{"formula": "delafossite PtCoO₂(011̄2)/L21 Co₂MnAl(110) stack", "xc": "r²SCAN+rVV10", "work of separation [J/m²]": 3.14, "minimum interfacial distance [angstrom]": 1.89, "contact potential difference (CPD) [eV]": 0.35}
{"formula": "interface between Cr(110) and Bi₂O₃(010)", "xc": "r²SCAN+rVV10", "remark": "the interface didn't stay intact; this method failed its lab check", "work of separation [J/m²]": 1.56, "adhesion energy Wad (capped at twice the metal's surface energy) [J/m²]": 1.56, "equilibrium contact angle [degrees]": 120}